Simulation summary

amorphous InGaZnO4, O vacancy (charge +1; the missing O was bonded to 1 Ga and 2 Zn; nearest metals Zn at 1.8 Å, Ga at 1.8 Å, Zn at 2.3 Å, Zn at 2.6 Å and Zn at 3.2 Å); HSE06 (remark: not checked against measurements; a learned potential made the glass; it may ionize in a larger cell); ΔE vs. the mean of the q+1 and q−1 charge states (state q never stable if ΔE > 0): 1.08 eV
amorphous In-Ga-Zn oxide (In:Ga:Zn = 3:1:1), interstitial H (charge 0; as H on metal; nearest metals Zn at 1.7 Å, Zn at 2.0 Å, In at 2.9 Å, In at 3.0 Å and In at 3.2 Å); HSE06 (remark: not checked against measurements; a learned potential made the glass; the structure isn't a minimum in HSE06); energy of this form relative to the mean of the charge states either side, positive when it is never stable, counting only the hydride at -1: 2.08 eV
amorphous phase of In-Ga-Zn-O with 2:3:1 cation stoichiometry, O vacancy with one H 6.0 Å away (charge 0; as H on metal; the missing O was bonded to 1 In and 2 Ga; the metals nearest to the vacant site are In at 2.0 Å, Zn at 2.2 Å, Ga at 2.5 Å, Ga at 3.0 Å and In at 3.1 Å); HSE06 (remark: not checked against measurements; a learned potential made the glass); ΔE vs. the mean of the q+1 and q−1 charge states (state q never stable if ΔE > 0): 0.56 eV
non-crystalline In-Ga oxide of metal composition In:Ga = 1:2, O vacancy (charge +1; the missing O was bonded to 1 In and 2 Ga; nearest metals Ga at 2.0 Å, In at 2.0 Å, Ga at 2.5 Å, Ga at 3.0 Å and Ga at 3.4 Å); HSE06 (remark: not checked against measurements; a learned potential made the glass); ΔE vs. the mean of the q+1 and q−1 charge states (state q never stable if ΔE > 0): 1.01 eV
non-crystalline In-Zn oxide of metal composition In:Zn = 1:2, interstitial H (charge 0; as H on metal; nearest metals Zn at 1.7 Å, In at 2.1 Å, In at 2.5 Å, Zn at 2.9 Å and Zn at 3.0 Å); HSE06 (remark: not checked against measurements; a learned potential made the glass; the structure isn't a minimum in HSE06); energy of this form relative to the mean of the charge states either side, positive when it is never stable, counting only the hydride at -1: 2.25 eV
non-crystalline In-Ga oxide of metal composition In:Ga = 1:5, O vacancy with one H 3.3 Å away (charge 0; as H on metal; the missing O was bonded to 3 Ga; the metals nearest to the vacant site are Ga at 1.4 Å, Ga at 1.8 Å, Ga at 2.2 Å, Ga at 3.2 Å and Ga at 3.6 Å); HSE06 (remark: not checked against measurements; a learned potential made the glass); ΔE vs. the mean of the q+1 and q−1 charge states (state q never stable if ΔE > 0): 1.52 eV
amorphous phase of In-Ga-Zn-O with 1:3:6 cation stoichiometry, O vacancy (charge +1; the missing O was bonded to 2 Ga and 2 Zn; nearest metals Ga at 1.8 Å, Zn at 2.2 Å, Zn at 2.4 Å, Ga at 3.0 Å and Zn at 3.1 Å); HSE06 (remark: not checked against measurements; a learned potential made the glass; it may ionize in a larger cell); ΔE vs. the mean of the q+1 and q−1 charge states (state q never stable if ΔE > 0): 1.21 eV